Calculated properties

Q: What does DFT-HSE06 give for NiGaGe (space group P4/nmm)?
A: The computed energy gap is 0.00 eV.

Task: estimate the DFT (LDA) result for Y2NBi (space group P4/nmm).
Answer: computed energy gap 0.00 eV

Task: estimate the WC result for CaMg3La2 (space group P4/mmm).
Answer: computed energy gap 0.00 eV

Task: estimate the WC result for Y2N (space group P-3m1).
Answer: computed energy gap 0.00 eV